First-principles data

compound; symmetry; system; functional; remark; result
gaseous Ir(PF3)3; -; name: tris(trifluorophosphine)iridium; PBE0-D3(BJ)//ωB97X-D3(BJ); not checked against measurements; "IP_vert 8.19 eV; adiabatic ionization potential 7.47 eV; vertical electron affinity (VEA) 2.20 eV; AEA 3.23 eV; vertical detachment energy of the anion 4.22 eV"
P_Se in free-standing monolayer 1T-PtSe2; -; -; dielectric-dependent range-separated hybrid r2SCAN; -; "lowest-energy charge state for a mid-gap Fermi level 0.00 e; upper limit of the stable charge-state range 1 e; minimum stable charge state -1 e"
amorphous Si3N4 with 4.3 NH2 and 4.3 NH per nm², carrying the product of N-H* + Ru(C6H6)(chd) → N-Ru(C6H6)(chd·H)*; -; reaction Ru(C6H6)(chd·H)* + H2 → Ru(chd·H)(H2)* + C6H6 (with the co-reactant's H-H bond parted), 1.16 nm² cell; rev-vdW-DF2//r2SCAN+rVV10; "not checked against measurements; a lower path may exist; its edge-sharing tetrahedra may be unusually reactive; one patch of a glass that a learned potential made; the precursor's own reaction is doubtful; the slab has a lower form"; "reaction barrier from the adsorbed state 0.49 eV; transition-state energy referenced to the reactants at infinite separation 0.35 eV"
Sn-doped anatase TiO2 (1 Sn replacing Ti per 8 f.u.); -; (001) film at -2% biaxial strain, space group P-42m, the ideal anatase cell's axes a ≤ b; r2SCAN+rVV10; "this method missed its lab check; its symmetry isn't settled; r2SCAN+rVV10 missed a lab check of how strain shifts anatase's soft mode"; "frequency of the a-polarised soft phonon 267 cm-1; ω_soft (E ∥ b) 267 cm-1; soft-mode frequency along the c axis 306 cm-1; relative weight of the soft mode in the phonon part of the permittivity (E ∥ a) 0.53; fraction of the b-axis ionic permittivity due to the soft mode 0.53; fractional soft-mode contribution to ε_ion along c 0.39"
transition state of the gas-phase ligand exchange PtCl2(CO)2 + SiH3N(CH3)2 → Pt(N(CH3)2)Cl(CO)2 + SiH3Cl; -; singlet path; ωB97X-D3(BJ); -; "magnitude of the imaginary vibrational frequency 224 cm-1; Hirshfeld charge of the first reactant fragment 0.09 e"
CHC(CF2)O adsorbed on the Cu(111) surface; -; -; rev-vdW-DF2; -; "adsorbate net charge from Bader charge analysis -0.81 e; Δφ on adsorption at 0.9 nm² per adsorbate -0.14 eV; harmonic ν_max of the adsorbate 3001 cm-1"
Si (silicon); -; Nb substitutional, charge +1, Nb relaxed off the site, no free-carrier scattering; r2SCAN + T-matrix and Boltzmann transport; "this method missed its lab check on dopants that give free carriers; rough, as it's largely extrapolated to long waves"; lattice thermal conductivity at 300 K for a defect concentration of 1 × 10²¹ cm⁻³ 22.5 W/(m·K)
an adatom of H on free-standing monolayer SnSe (puckered); -; -; r2SCAN+rVV10; "one charge is never the lowest in HSE06 (negative U); such values missed their lab check"; "(0/+1) level relative to the valence band maximum 0.72 eV; (0/+1) level's depth below the conduction band minimum 0.67 eV; vacuum-referenced (+1/0) charge transition level -3.94 eV; (-1/0) level relative to the valence band maximum 0.60 eV; (-1/0) level's depth below the conduction band minimum 0.79 eV; vacuum-referenced (0/-1) charge transition level -4.06 eV"
ZrO2 (polar orthorhombic Pca2₁) doped with Ba on 3.12% of the cation sublattice and charge-balanced by vacancies on 1.56% of O sites; -; (111) film at +1% biaxial strain, one quasi-random Zr31BaO63 cell; r2SCAN+rVV10; -; "Ba effective coordination number 7.0; mean bond distance of Ba to its bonded neighbours 2.607 Å; Zr effective coordination number 6.6; mean bond distance of Zr to its bonded neighbours 2.148 Å; O effective coordination number 3.3; mean bond distance of O to its bonded neighbours 2.148 Å"
RuTi; Pm-3m; Ti vacancy hopping, self-diffusion; RPBE on r2SCAN geometries; "not checked against measurements; activation energies built on it missed their lab check"; migration energy for three-dimensional diffusion 2.44 eV
ZnInGaO4 (indium gallium zinc oxide); R3m; As replacing Ga, ordered model, neutral, averaged over directions; r2SCAN + T-matrix and Boltzmann transport; "this method missed its lab check; the real, disordered material conducts heat much less well; rough, as an atom is too loosely held to be harmonic"; "phonon thermal conductivity at 300 K and a defect density of 1 × 10¹⁷ cm⁻³ 24.7 W/(m·K); κ_L at 300 K with 1 × 10¹⁸ defects/cm³ 24.5 W/(m·K); κ_L at 300 K with 1 × 10¹⁹ defects/cm³ 22.7 W/(m·K); κ_ph (T = 300 K, N_def = 1 × 10²⁰ cm⁻³) 16.8 W/(m·K); lattice thermal conductivity at 300 K for a defect concentration of 1 × 10²¹ cm⁻³ 8.64 W/(m·K)"
isolated neutral N–Hf diatomic system; -; lowest electronic state found, spin-unrestricted; scalar-relativistic LDA; unlike r2SCAN's; "N_α − N_β at R = 0.45 Å 1; N_α − N_β at R = 0.8 Å 1"
gas-phase ion-pair formation e⁻ + C6F14 → n-C3F7⁺ + n-C3F7⁻ + e⁻; -; parent molecule: perfluorohexane; ωB97M-V//ωB97X-D3(BJ); not checked against measurements; thermochemical threshold at 0 K 10.66 eV
amorphous oxide with a metal composition of In:Ga:Zn = 3:1:1; -; "O atom (bonded to 1 In and 2 Zn; 3.03 Å from the defect) at interstitial H (charge -1; as a hydroxyl; nearest metals In at 2.6 Å, In at 2.6 Å, In at 3.2 Å, Ga at 3.3 Å and Zn at 3.7 Å)"; HSE06 on r2SCAN geometries; "such values missed their lab check; a learned potential made the glass; metals trap two of the electrons, and in HSE06 such forms are almost never as stable as charge +1"; electric quadrupole coupling constant C_Q of the O-17 nucleus 4.89 MHz
a Si dangling bond (backed by three Si) near the interface of Si2N2O on Si(001); -; 1.0 Å into the Si from interface 2, total charge -1, reaction: Si-H + H in a bond of the channel → bare Si + H2; HSE06 + transition-state theory with a kT/h prefactor; "one path at one site in one model; the bonds that change differ from those named; this method missed its lab check"; "base-10 logarithm of the zero-point-corrected forward rate in s⁻¹ at 125 °C -12.3; base-10 logarithm of the zero-point-corrected forward rate in s⁻¹ at 400 °C -1.7"
AlN (aluminum nitride); -; N antisite on the Al site, charge +3, spin 1/2, about Cs symmetry, nucleus: Al with 4 N at 1.88 to 1.90 Å, 4.6 Å from the atom with the most spin, mean of 2 alike; r2SCAN on HSE06 geometries; -; "²⁷Al quadrupolar coupling constant 1.96 MHz; local spin population from Voronoi analysis 0.005 electrons"